First-principles data

| crystal | symmetry | case | functional | remark | result |
|---|---|---|---|---|---|
| AlIn3Cd2O8 | R-3m, no. 166 | Pb_In, 1 in 6 | vdW-DF2 | doubtful: it includes the strain energy of another functional's geometry | substitution energy 2.10 eV |
| (11-20) Np2NSb surface | R-3m, no. 166 | 8.3 Å film | LDA | - | net moment 1.92 μB/atom |
| (11-20) OsBaF6 surface | R-3m, no. 166 | 3.8 Å film | r2SCAN+rVV10 | - | net moment 0.25 μB/atom |
| ZnPtHfMg | F-43m, no. 216 | neutral Hf_Pt, 32-atom cell | r2SCAN | - | mean outward shift of the defect site's first shell of neighbours 0.126 Å; largest shift of a host atom 0.162 Å |
| (010) Lu2S2Te surface | Immm, no. 71 | 7.8 Å film | LDA | - | electron affinity 3.89 eV |
| ScGe2 | C2/c, no. 15 | Al_Ge (site 2 of 3), 1 in 32 | PET-MAD-S 1.6 (machine-learned potential) | - | substitution energy 0.07 eV |
| CaNiO3 | I4/mcm | (100) surface, 5.0 Å film | CHGNet 0.3.0 (machine-learned potential) | - | surface energy 0.65 J/m2 |
| In5N2PAs2 | Cm, no. 8 | - | HSE06 | - | density of states within about 0.4 eV of the Fermi level 0.066 states/eV per atom |
| (110) Ni3PtFeMn surface | P4mm, no. 99 | 7.4 Å film | PBEsol | - | net moment 1.45 μB/atom |
| (100) PtCo2W surface | I-4m2, no. 119 | 3.7 Å film | r2SCAN+rVV10 | doubtful: it includes the strain energy of another functional's geometry | surface energy 3.06 J/m2 |
| Sn4AgPt3Sr2 | P-4m2, no. 115 | neutral V_Sr, 30-atom cell | r2SCAN | - | mean outward shift of the defect site's first shell of neighbours -0.018 Å; largest shift of a host atom 0.102 Å |
| CsHSe | R3m, no. 160 | neutral V_H, 36-atom cell | SCAN+rVV10 | - | net spin moment of the cell 1 μB; largest spin moment on one atom 0.511 μB |